Simulation summary

Compound  Symmetry  System  Theory  Remark  Result
cubic diamond (C)  -  vanadium at a substitutional site, q = +1, V displaced from the lattice site after relaxation  PBEsol  from a small supercell, whose images affect the defect strongly  on-site spring constant k_min of vanadium in the most compliant direction 24.9 eV/Å²; on-site force constant of V along the intermediate principal axis 57.7 eV/Å²; on-site force constant of V along the stiffest direction 57.7 eV/Å²
ZnInGaO4  R3m, no. 160  vanadium-for-In substitution, ordered host, defect in charge state +2  HSE06  its small supercell probably lowers the symmetry  on-site spring constant k_min of vanadium in the most compliant direction 22.1 eV/Å²; on-site force constant of V along the intermediate principal axis 30.8 eV/Å²; on-site force constant of V along the stiffest direction 31.1 eV/Å²
zinc-blende GeSi  -  vanadium-for-Ge substitution, modeled as ordered, net defect charge -1 e, N↑ − N↓ = 2  PBEsol  from a small supercell, whose images affect the defect strongly  on-site IFC of V (isotropic) 12.0 eV/Å²
bixbyite In2O3  Ia-3, no. 206  vanadium-for-In substitution, In(C2) site, q = +2  r²SCAN  -  on-site spring constant k_min of vanadium in the most compliant direction 25.2 eV/Å²; on-site force constant of V along the intermediate principal axis 28.8 eV/Å²; on-site force constant of V along the stiffest direction 32.5 eV/Å²
4H-SiC  P63mc, no. 186  vanadium-for-Si substitution, quasicubic silicon position in the 4H lattice, net charge -1, spin magnetic moment 2 μ_B  PBEsol  from a small supercell, whose images affect the defect strongly; sensitive to a small gap between the defect's levels  on-site spring constant k_min of vanadium in the most compliant direction 12.8 eV/Å²; on-site force constant of V along the intermediate principal axis 18.9 eV/Å²; on-site force constant of V along the stiffest direction 18.9 eV/Å²